Vashishta (force field) run on zinc-blende InP [F-43m], (110) surface, 14.5 Å film finished: surface energy = 0.60 J/m2 [experimental value: surface energy 0.86 J/m² ((110) face, fracture surface energy)]
MACE-MPA-0 (machine-learned potential) run on La2O2Se (lanthanum oxyselenide) [P-3m1], (11-20) surface, 6.1 Å film finished: surface energy = 0.83 J/m2
PW91 run on Ag2In [R-3m], (11-20) surface, 7.8 Å film (remark: doubtful: it includes the strain energy of another functional's geometry) finished: surface energy = 0.48 J/m2
MACE-MPA-0 (machine-learned potential) run on BAlSb2 (11-20) [R3m], 6.1 Å film finished: surface energy = 0.27 J/m2
PBEsol run on MoP [P-6m2], (11-20) surface, 9.6 Å film finished: surface energy = 2.75 J/m2
r²SCAN run on rhombohedral antimony (11-20) [R-3m], 4.4 Å film (remark: doubtful: it includes the strain energy of another functional's geometry) finished: surface energy = 0.28 J/m2
SevenNet-l3i5 (machine-learned potential) run on TaMo4 (010) [Fmmm], 8.9 Å film finished: surface energy = 2.42 J/m2
r²SCAN run on LiRhAl2 (110) [Fm-3m], 6.4 Å film (remark: doubtful: it includes the strain energy of another functional's geometry) finished: surface energy = 1.48 J/m2